Simulation summary

compound; case; functional; remark; site-averaged absolute value of C_Q for ⁶⁷Zn (all Zn sites) [MHz]; average magnitude of C_Q(⁶⁷Zn) for the 8 Zn atoms bonded to 4 O [MHz]; average magnitude of C_Q(⁶⁷Zn) for the 4 Zn atoms bonded to 5 O [MHz]
amorphous In-Zn mixed oxide with a molar In-to-Zn ratio of 5:1; 12 Zn atoms, defect-free, quenched sample 3; r2SCAN with semicore states; "such values missed their lab check; a learned potential made the glass"; 18.9; 20.5; 15.5